Calculated properties

Within HSE06+D3(BJ), H2InCl5 [#1] is found to have a lowest optical phonon at the zone centre (negative if imaginary) of 46.03 cm⁻¹.
Within DFT (PBEsol), Ta4CN [#12] is found to have a lowest optical phonon at the zone centre (negative if imaginary) of 114.6 cm⁻¹, an electron-phonon coupling constant λ of 0.406 and an electrons' mean free path at 300 K of 7.816 nm.